Calculated properties

When RuMoN2 in P-3m1 is calculated with GGA-PBE (remark: without LO-TO splitting), the highest optical phonon frequency at Γ is 506 cm-1.
We ran GGA-PBEsol on InGa2NAs2 in P3m1 and found that its cell volume per atom is 20.8 Å³/atom.
When PtPd2Ni3Si3 in Amm2 (+0.8% biaxial strain in the (010) plane) is calculated with GGA-PBE, the cell volume per atom is 12.9 Å³/atom.
We ran EAM (force field) on Co2AgAl in Fm-3m and found that its elastic constant C11 is 90.80 GPa, its elastic constant C12 is 113.8 GPa and its elastic constant C44 is 60.08 GPa.
When Co2Si in Pnma is calculated with DFT-LDA, the total magnetic moment per atom is 0.05 Bohr magnetons per atom.
When Tl2Ga2Se3Te in P3m1 (-2.4% uniaxial strain along [11-20]) is calculated with PET-MAD-S 1.6+D3(BJ) (machine-learned potential), the strain energy per atom is 2.889 meV/atom and the σ_uniaxial (tensile > 0) is -1.354 GPa.
When GeSi4C5 in I-4m2 (+2.4% biaxial strain in the (001) plane) is calculated with DFT-LDA, the cell volume per atom is 10.9 Å³/atom.
We ran GGA-PBEsol on Sr4RuIrO8 in C2/m (-2% biaxial strain in the (010) plane) and found that its cell parameter a is 12.95 Å, its lattice constant b is 3.947 Å, its unit-cell parameter c is 7.592 Å, its D_calc is 6.910 g/cm^3, its average nearest-neighbour interatomic distance is 2.074 Å and its shortest Ru–neighbor distance in the first coordination shell is 1.886 Å.